Computed values

monoclinic hafnium dioxide, Y atom occupying a Hf lattice site (Y_Hf) | r²SCAN | Bader charge of the Y atom (defect charge +1) 2.23 e | Bader charge of the Y atom (defect charge -1) 2.23 e
Mn diffusion along the Σ11 (113)[1-10] symmetric tilt grain boundary in fcc Cu | r²SCAN (remark: this method missed its lab check) | energy of the substitutional Mn above the most stable state of Mn there 0.00 eV | energy of the pair of substitutional Mn and a vacancy on Cu sites above the most stable state of Mn there 0.77 eV
N on O's site in amorphous InGaZnO4, at an O site originally bonded to Ga at 1.88 Å, Ga at 1.96 Å, Zn at 2.08 Å, In at 2.28 Å | DD-PBE0 (remark: a learned potential made the glass; not checked against measurements, and a related check on crystals missed; a single hole may be bound too weakly; one site in one model) | transition level below conduction band (+1/0) 0.76 eV | transition level below conduction band (0/-1) 1.54 eV | transition level above valence band (+1/0) 2.84 eV | transition level above valence band (0/-1) 2.06 eV
W atom dissolved interstitially in amorphous Ni60Nb40, relaxed from the largest voids, mean over sites | r²SCAN (remark: not checked against measurements; a learned potential made the glass) | solution energy (against bulk W) 1.01 eV
cubic strontium titanium oxide, Sb atom occupying a Ti lattice site (Sb_Ti), with the pure elements as reservoirs | r2SCAN with HSE06 band edges (remark: not checked against measurements) | formation energy with Fermi level in mid gap 4.86 eV | most stable charge with Fermi level in mid gap 1 e
MnCl2(10-14), reaction Mn* + TMEDA(g) → Mn(TMEDA)* (TMEDA = tetramethylethylenediamine) at a top Mn atom (originally bonded to 5 Cl), 1.58 nm² cell | r2SCAN+rVV10 (remark: not checked against measurements) | reaction energy of the ligand's uptake -1.63 eV
Ca-Ti co-doped wurtzite AlN with 8.33% Ca and 8.33% Ti on the cation sites, stress-free, one quasi-random Al40Ca4Ti4N48 cell | GGA-PBEsol (remark: the same calculation in r2SCAN+rVV10 missed its lab check) | electromechanical coupling kt² 9.8 %
native copper oxide modeled as Cu2O(100) with 5.6 bridging OH nm⁻², reaction [C2H3O2]* + Ru(tmm)(CO)3 → [C2H3O2]Ru(tmm)(CO)2* + CO (Ru(tmm)(CO)3 = tricarbonyl(trimethylenemethane)ruthenium) at a full inhibitor layer of acetic acid (bound by AcOH + OH* → C2H3O2* + H2O; 5.6 per nm²), 1.43 nm² cell | r2SCAN+rVV10 (remark: not checked against measurements) | reaction energy (from the separated reactants to the adsorbed products) 0.92 eV
Pd at the Σ13 (510)[001] symmetric tilt grain boundary in bcc Mo, one solute atom per 0.76 nm² | RPBE (remark: the same calculation in r2SCAN missed its lab check) | segregation energy from a substitutional site in bulk Mo (negative if bound) (most stable site) -0.97 eV
amorphous In-Ga-Zn oxide (In:Ga:Zn = 1:4:1), hydroxyl's O at interstitial H (charge +1) | HSE06 ΔSCF on r2SCAN geometries (remark: a learned potential made the glass; without the cell's charged background, about 0.2 eV higher per unit of positive charge; some sites include a lasting rearrangement of the glass) | core-level O 1s binding-energy shift (relative to its element's mean in the defect-free film, mean over 8 sites) 1.31 eV | core-level O 1s binding-energy shift (relative to its element's mean in the defect-free film, lowest of 8 sites) 0.57 eV | core-level O 1s binding-energy shift (relative to its element's mean in the defect-free film, highest of 8 sites) 1.80 eV
Ga2O3 with an amorphous structure, O atom (bonded to 3 Ga; 2.64 Å from the defect) at interstitial H (charge -1; as H on metal; nearest metals Ga at 1.5 Å, Ga at 3.0 Å, Ga at 3.1 Å, Ga at 3.1 Å and Ga at 3.2 Å) | LAK on r2SCAN geometries (remark: such values missed their lab check; a learned potential made the glass; usually not the lowest form at this charge) | quadrupole coupling C_Q of ¹⁷O 5.93 MHz
amorphous In-Ga-Zn-O (In:Ga:Zn = 5:1:6), O atom (bonded to 4 In; 1.71 Å from the defect) at an O vacancy holding one H (charge -1; as H on metal; the missing O was bonded to 4 In; nearest metals In at 1.7 Å, In at 2.2 Å, In at 2.3 Å, In at 2.6 Å and In at 3.7 Å) | LAK on r2SCAN geometries (remark: such values missed their lab check; a learned potential made the glass; it may ionize in a larger cell; metals trap two of the electrons, and in HSE06 such forms are almost never as stable as charge +1; the sign means little, as η is near 1) | quadrupole coupling C_Q of ¹⁷O -1.94 MHz
amorphous In-Ga-Zn-O (In:Ga:Zn = 4:1:1), O atom (bonded to 3 In; 2.81 Å from the defect) at interstitial H (charge +1; as a hydroxyl; nearest metals In at 2.6 Å, Zn at 2.6 Å, In at 2.7 Å, In at 2.8 Å and Ga at 3.2 Å) | LAK on r2SCAN geometries (remark: such values missed their lab check; a learned potential made the glass) | quadrupole coupling C_Q of ¹⁷O 5.60 MHz
α-cristobalite SiO2(101) with 4.9 single silanols per nm², etch step (*O)2SiF2 + HCl(g) + H2O(g) → (*O)SiClF2 + *OH + H2O(g) (HCl breaking the Si-O back bond, with H2O as the proton's relay; once the site has reacted with 1 HF), 1.63 nm² cell | ωB97M-V//r2SCAN+rVV10 (remark: r2SCAN+rVV10 missed its lab check on barriers; a better way to the gas may need less; a higher saddle may lie on the way; the saddle covers only a later part of the step; the saddle covers only part of the step) | overall barrier (largest rise from any state to a later one, desorption included) 1.08 eV
gas-phase dissociative ionization e⁻ + AcOMe → CH3CO⁺ + OCH3 + 2 e⁻, parent molecule: methyl acetate | ωB97M-V//ωB97X-D3(BJ) | thermochemical threshold energy at 0 K 11.12 eV
amorphous In-Zn oxide (In:Zn = 1:1), In atom (bonded to 5 O at 2.05 to 2.17 Å), defect-free, quenched sample 2 | LAK on r2SCAN geometries (remark: such values missed their lab check, which had only other elements; a learned potential made the glass) | quadrupole coupling C_Q of ¹¹⁵In 174 MHz
a Si dangling bond (backed by two N and one O) near the interface of Si2N2O on Si(001), 3.4 Å into the amorphous Si2N2O from interface 2, total charge 0, reaction: Si• + H2 → Si-H + H | r2SCAN+rVV10 (remark: one path at one site in one model; the released atom ends up bonded, not free; not checked against measurements) | energy of the initial state relative to the neutral dangling bond alone and H2 in the gas 0.22 eV | energy of the transition state relative to the neutral dangling bond alone and H2 in the gas 1.01 eV | reaction energy from separated reactants to separated products 0.96 eV
clean GaN(10-10) surface, reaction AlCl3(g) → AlCl2* + Cl* (dissociative adsorption; AlCl2 goes to the N atom and Cl to the Ga atom) at two top atoms that surface each other across a trough (bare Ga and bare N), 1.32 nm² cell | r2SCAN+rVV10 | length of the new Al-N bond in the product 1.93 Å | length of the new Cl-Ga bond in the product 2.55 Å
4H-carborundum, B-F pair (B_Si–F_C), in its lowest form at each charge | HSE (remark: not checked against measurements) | relaxation volume (charge 0) -1.4 Å³ | slope of the formation energy with tensile biaxial strain in the (001) plane (charge 0) 129 meV/% | slope of the formation energy with tensile strain under uniaxial stress along [100] (charge 0, minimum over orientations) -29 meV/% | slope of the formation energy with tensile strain under uniaxial stress along [100] (charge 0, maximum over orientations) 211 meV/%
the reaction CH3NCH2* → CH3NCH* + H* on Mo/Si-terminated tetragonal MoSi2(110) | harmonic transition-state theory on optB88-vdW//rev-vdW-DF2 (remark: the same calculation in rev-vdW-DF2 missed its lab check on barriers) | log10 of the forward rate constant in s⁻¹ (200 °C) 8.1 | log10 of the forward rate constant in s⁻¹ (300 °C) 9.0 | log10 of the forward rate constant in s⁻¹ (400 °C) 9.7 | log10 of the backward rate constant in s⁻¹ (300 °C, per site at unit coverages) 6.9 | log10 of the reaction probability per collision from the gas (300 °C) 0.0
amorphous In-Ga-Zn oxide (In:Ga:Zn = 2:2:1), O atom (bonded to 1 In, 2 Ga and 1 Zn; 2.87 Å from the defect) at interstitial H (charge -1; as a hydroxyl; nearest metals Zn at 2.3 Å, Zn at 2.4 Å, Ga at 2.7 Å, Zn at 2.7 Å and Ga at 2.7 Å) | r²SCAN (remark: such values missed their lab check; a learned potential made the glass; the structure isn't a minimum in HSE06; metals trap two of the electrons, and in HSE06 such forms are almost never as stable as charge +1) | quadrupole coupling C_Q of ¹⁷O 4.39 MHz | field-gradient asymmetry η 0.49
HCO adsorbed on the Rh(111) surface precovered with 4.0 × 10^14 CHC/cm², 1.01 nm² cell | rev-vdW-DF2 (remark: the surface itself rearranges; the layer rearranges into a lower form than its reference) | shortest bond from adsorbate C to surface Rh 2.10 Å | shortest bond from adsorbate O to surface Rh 2.10 Å | C-H bond length within the adsorbate 1.11 Å | C-O bond length within the adsorbate 1.29 Å
the aqueous equilibrium [Ce(OH)2(H2O)5]⁺ ⇌ [Ce(OH)3(H2O)3] + H2O + H⁺ | PBE0-D3(BJ)/SMD//B3LYP-D4 with 12 explicit outer waters (remark: the same calculation in ωB97M-V/SMD missed its lab check; the method's mean absolute error on like measurements is 2.2 log units) | pKa at 25 °C 7.8
the second transition state in the aqueous cleavage of the Si-C bond of SiF3-CH2SiH3 (a cluster model of SiC or SiCO) by acid hydrolysis with H3O⁺, 3 further explicit waters, etchant at 1 mol/L, associative path; at this point: Si-O forms, Si-C breaks and 3 H transfers | ωB97M-V/SMD//B3LYP-D4 | Si-C Wiberg bond order (bond to the leaving group) 0.49 | intrinsic atomic orbital charge on the central Si 1.97 e | intrinsic atomic orbital charge on the leaving C -1.07 e
polar orthorhombic (Pca21) Hf0.5Zr0.5O2 with Y on 3.12% of the cation sites and H on 1.56% of the anion sites, stress-free, one quasi-random Zr16Hf15YO63H cell | GGA-PBEsol (remark: not checked against measurements) | mean optical permittivity 5.32
Al-terminated Al3Ta(110): AlH2(N(CH3)2)* -> AlH(N(CH3)2)* + H* | harmonic transition-state theory on RPBE//rev-vdW-DF2 | log10 of the forward rate constant in s⁻¹ (200 °C) 7.4 | log10 of the forward rate constant in s⁻¹ (300 °C) 8.6 | log10 of the forward rate constant in s⁻¹ (400 °C) 9.4 | log10 of the reaction probability per collision from the gas (300 °C) 0.0
AlMe2Cl adsorbed on bare wurtzite ZnO(10-10), coverage 0.75 per nm², intact | r2SCAN+rVV10 (remark: at best metastable, as a reacted form is lower in r2SCAN+rVV10) | shortest bond from adsorbate Cl to surface Zn 2.33 Å | shortest bond from adsorbate Al to surface O 1.81 Å | largest change in Al-Cl bond length on adsorption 0.210 Å | largest change in Al-C bond length on adsorption 0.030 Å
H-terminated Si(100)-(2×1), one H per dimer atom, etch step (*Si)SiCl3 + Cl(g) → *Si• + SiCl4(g) (Cl• breaking the last Si-Si back bond; once the site has reacted with 2 HCl), 1.18 nm² cell | rev-vdW-DF2//r2SCAN+rVV10 (remark: r2SCAN+rVV10 missed its lab check on barriers; a barrierless path may exist; its electronic state is in doubt; semilocal DFT tends to lower or remove radicals' barriers; the saddle covers only a later part of the step; without the halogen atom's spin-orbit coupling) | transition-state energy (relative to the separated reactants) -1.21 eV
shorted PbTiO3 FeCAP (P4mm phase, (001) orientation) with SrO-terminated SrRuO3(001) on both sides, 25 cation planes thick, ending in TiO2, cubic perovskite SrRuO3 strained to fit the film, abrupt single-domain model, at the interface that the polarization points toward | r2SCAN+rVV10 (remark: not checked against measurements) | distance from the film's outermost cations to the electrode's first plane 1.93 Å | buckling of the electrode's first plane 0.26 Å | Bader charge of the nearer half of the electrode 0.07 e/nm² | mean Bader charge of the film's outermost O -1.29 e | greatest height of the film's O beyond its outermost cations -0.17 Å
isolated neutral Te–Hf atom pair, lowest electronic state found, relative to the separate atoms | scalar-relativistic r2SCAN (remark: not checked against measurements) | interaction energy (0.4 Å apart) 8200.5 eV | interaction energy (0.45 Å apart) 5642.6 eV | interaction energy (0.5 Å apart) 4006.8 eV | interaction energy (0.6 Å apart) 2174.9 eV | interaction energy (0.7 Å apart) 1241.8 eV | interaction energy (0.8 Å apart) 731.3 eV
isolated neutral P–La atom pair, lowest electronic state found, relative to the separate atoms | scalar-relativistic CCSD(T) (remark: not checked against measurements) | interaction energy (1.1 Å apart) 108.8 eV | interaction energy (1.2 Å apart) 73.75 eV | interaction energy (1.3 Å apart) 49.03 eV | interaction energy (1.4 Å apart) 31.67 eV | interaction energy (1.5 Å apart) 19.77 eV | interaction energy (1.8 Å apart) 2.654 eV
a free-standing (110) film of 10 cation layers cut from rock salt (Fm-3m) MgO, 2×2 cell, with 1 × (O replaced by 2 Cl) on each face per 50 Å² cell | r2SCAN+rVV10 (remark: not checked against measurements) | spacing between cation layers 1 and 2 (counted from the surface, mean of both faces) 1.752 Å | spacing between cation layers 2 and 3 (counted from the surface, mean of both faces) 1.468 Å | spacing between cation layers 3 and 4 (counted from the surface, mean of both faces) 1.494 Å | spacing between cation layers 4 and 5 (counted from the surface, mean of both faces) 1.475 Å | spacing between cation layers 5 and 6 (counted from the surface, mean of both faces) 1.485 Å